Computed values

Q: What does HSE06 hybrid DFT give for the (F_i + Se_Si) complex in diamond cubic Si (#227) (charge 0, spin 1/2, about Cs symmetry, nucleus: Si with 4 Si at 2.36 to 2.37 Å, 5.83 Å from the atom with the most spin, mean of 6 alike) (remark: probably depends on the cell's size; sensitive to the k-mesh; the isotropic part lacks core polarization)?
A: The ²⁹Si A-tensor principal component of least magnitude is -20.0 MHz, the ²⁹Si hyperfine parameter A2 (principal values ordered by magnitude) is -20.1 MHz and the ²⁹Si HF tensor principal value Aii (largest in magnitude) is -20.8 MHz.

Task: estimate the HSE06 hybrid DFT result for Ca on Si's site in 4H-SiC (P63mc) (4H polytype, charge +1, spin 3/2, on the quasi-cubic site of Si, about Cs symmetry, nucleus: Si with 4 C at 1.86 to 1.89 Å, 1.86 Å from the atom with the most spin, mean of 6 alike) (remark: a state with opposed spins is lower; the ground state is unsure; the isotropic part lacks core polarization).
Answer: ²⁹Si A-tensor principal component of least magnitude 9.09 MHz, ²⁹Si hyperfine parameter A2 (principal values ordered by magnitude) 9.21 MHz and ²⁹Si HF tensor principal value Aii (largest in magnitude) 9.60 MHz